First-principles data

With r²SCAN, we obtain for CoRu₃ (P6₃/mmc) a ΔEf of 0.13 eV atom⁻¹.

Calculations on the (11-1) surface of CaBi4O9 (P2/c) with r²SCAN yield a surface energy γ of 0.59 J/m^2.

Calculations on Zr₃Bi (I4̄) with r²SCAN yield a ρ_calc of 8.30 g/cm³, a decomposition energy (negative if stable) of -12 meV per atom, an atomisation energy per atom of 5.16 eV atom⁻¹ and an electronic DOS g(EF) of 0.59 per eV per atom.

Calculations on indium vanadate-I with r²SCAN yield a ΔEf of -2.26 eV atom⁻¹.